r2SCAN meta-GGA predicts that HfZr6TiN8 (P2/m, No. 10) (+3% [010] uniaxial strain) has a density of states within about 0.4 eV of the Fermi level of 0.338 states/eV per atom, an energy relative to the unstrained cell of 11.53 meV/atom and a uniaxial stress, positive in tension of 10.35 GPa.
PET-OMAD-S (machine-learned potential) predicts that Nb3Ag (P2/m) has a formation energy of 0.16 eV/atom.
MACE-MPA-0 (machine-learned potential) gives In2AlGaO6 (R3, No. 146) (shear strain of +0.75% between the [1-100] and [0001] directions) an energy relative to the unstrained cell of 0.141 meV/atom and a shear stress of 0.545 GPa.
SevenNet-0 (machine-learned potential) gives MgCdZn2O4 (Cm) a shear modulus (Hill average) of 33.46 GPa, a Young's modulus (Hill average) of 91.57 GPa, a Poisson's ratio (Hill average) of 0.368, a longitudinal speed of sound in a polycrystal of 5.602 km/s, a transverse speed of sound in a polycrystal of 2.557 km/s and an elastic Debye temperature of 360.8 K.
r²SCAN+SOC predicts that HfZrO4 (P-4m2) (remark: without LO-TO splitting) has a highest zone-center phonon frequency of 660 cm-1.
DFT-LDA predicts that Al4O3 (P2_1/m, No. 11) has a density of states within about 0.4 eV of the Fermi level of 0.117 states/eV per atom.
PET-MAD-S 1.6+D3(BJ) (machine-learned potential) predicts that LaYAl2O6 (R32, No. 155) (+2.4% [11-20] uniaxial strain) has a volume of 10.6 Å³/atom.
DFT (PBE) predicts that Ni3Cu (R-3m, No. 166) has a formation energy of 0.01 eV/atom.